{"compound": "BaCF2O3Zn", "space_group": "P6_3/m, hexagonal", "system": "(10-12) surface plane, F termination above O, from the bulk band edges", "method": "HSE06", "electron affinity [eV]": 1.54}
{"compound": "Sr7Zr(BO3)6", "space_group": "R-3", "system": "(31-42) surface, ending in 2 O over O, from the bulk band edges", "method": "r²SCAN", "electron affinity [eV]": 1.16}
{"compound": "GeSc2Te4", "space_group": "C2/m, monoclinic", "system": "(20-1) surface plane, Te termination above Sc, from the bulk band edges", "method": "HSE06", "electron affinity [eV]": 4.23}
{"compound": "In2SnTe", "space_group": "I-42d, tetragonal", "system": "(001) surface plane, a half layer of In termination above SnTe, from the bulk band edges", "method": "HSE06", "electron affinity [eV]": 4.16}
{"compound": "KNbS2", "space_group": "P6_3/mmc, hexagonal", "system": "(10-10) surface plane, S termination above KNb, from the bulk band edges", "method": "r²SCAN", "electron affinity [eV]": 2.11}
{"compound": "O20Sn7Ti3", "space_group": "Cmmm, orthorhombic", "system": "(110) surface plane, 5 O termination above TiSn4, from the bulk band edges", "method": "HSE06", "electron affinity [eV]": 5.34}
{"compound": "Mg3CdTe4", "space_group": "P-4m2", "system": "(100) surface, ending in MgCdTe2 over Mg2Te2, from the bulk band edges", "method": "HSE06", "electron affinity [eV]": 3.46}
{"compound": "KBi2CuS4", "space_group": "Cmc21", "system": "(130) surface, ending in Cu over K, from the bulk band edges", "method": "r²SCAN", "electron affinity [eV]": 3.39}
{"compound": "CuLa3O2S3", "space_group": "Pnma, orthorhombic", "system": "(101) surface plane, S termination above La and S, from the bulk band edges", "method": "r²SCAN", "electron affinity [eV]": 3.25}
{"compound": "alpha-zinc sulfate", "system": "(100) surface plane, O termination above S and 3 O, from the bulk band edges", "method": "HSE06", "electron affinity [eV]": 4.71}
{"compound": "rock-salt barium oxide", "space_group": "Fm-3m, cubic", "system": "(110) surface plane, BaO termination above BaO, from the bulk band edges", "measured": "BaO (Fm-3m): electron affinity 1 eV", "method": "r²SCAN", "electron affinity [eV]": 0.83}
{"compound": "Gd5O24Y11", "space_group": "P1, triclinic", "system": "(001) surface plane, YO2 termination above Y2O2, from the bulk band edges", "method": "HSE06", "electron affinity [eV]": 0.47}
{"compound": "tetragonal lanthanum oxyfluoride", "space_group": "P4/nmm, tetragonal", "system": "(101) surface plane, OF termination above La, from the bulk band edges", "method": "HSE06", "electron affinity [eV]": 0.27}
{"compound": "Bi3SbSe3", "space_group": "P2_1/m, monoclinic", "system": "(001) surface plane, SbSe termination above 2 Bi, from the bulk band edges", "method": "HSE06", "electron affinity [eV]": 4.23}
{"compound": "K2NiF4-type F4MgRb2", "system": "(001) surface plane, RbF termination above MgF2, from the bulk band edges", "method": "HSE06", "electron affinity [eV]": -1.10}
{"compound": "CuC2S2O6F6", "space_group": "P-1", "system": "(100) surface, ending in CS over OF, from the bulk band edges", "method": "HSE06", "electron affinity [eV]": 4.25}
{"compound": "CrCs2F10H4", "space_group": "P2_1/c, monoclinic", "system": "(10-1) surface plane, H termination above F, F and F, from the bulk band edges", "method": "r2SCAN+U", "electron affinity [eV]": 6.89}
{"compound": "CsCN7 (cesium 5-azidotetrazolate)", "space_group": "P2_12_12_1, orthorhombic", "system": "(001) surface plane, N termination above N, from the bulk band edges", "method": "HSE06", "electron affinity [eV]": 2.30}
{"compound": "C2H3ClCuN", "space_group": "Pnma", "system": "(001) surface, ending in 2 H over C, from the bulk band edges", "method": "r2SCAN+rVV10", "electron affinity [eV]": 1.50}
{"compound": "CuInSiTe4", "space_group": "I-4, tetragonal", "system": "(110) surface plane, CuInTe2 termination above Te, from the bulk band edges", "method": "HSE06", "electron affinity [eV]": 4.14}
{"compound": "ordered BeTe0.75Se0.25", "space_group": "P-4m2, tetragonal", "system": "(001) surface plane, a half layer of Be termination above Te, Be, Te, Be and Te, from the bulk band edges", "method": "r²SCAN", "electron affinity [eV]": 2.93}
{"compound": "Sr2MgGe2O7", "space_group": "P-421m", "system": "(100) surface, ending in O over Sr, from the bulk band edges", "method": "HSE06", "electron affinity [eV]": 3.01}
{"compound": "Ga2MgN4Sn", "space_group": "I-42m, tetragonal", "system": "(110) surface plane, Ga2N2 termination above MgSnN2, from the bulk band edges", "method": "HSE06", "electron affinity [eV]": 4.45}
{"compound": "Ag2AlGaSe4", "space_group": "I-4, tetragonal", "system": "(101) surface plane, Se termination above Ga, from the bulk band edges", "method": "r2SCAN+rVV10", "electron affinity [eV]": 4.58}